## low-cristobalite SiO2 (101) facet terminated by single silanols at 4.9/nm², C atom (in C4H10O2Sb; bonded to 3 H and C; one of 2 alike) of the adsorbed product of the step O-H* + Sb(OEt)3 → O-Sb(OEt)2* + EtOH, coverage 0.61 per nm²
r2SCAN on r2SCAN+rVV10 geometries results
remark: the product may have lower forms; less sure, as electrons probably drifted into a level that the hole pulls down
Bader charge of C (with the core hole, counting its charge): -1.09 e
adsorbate's gain of Bader electrons with the core hole (which overstates the charge transfer): 0.06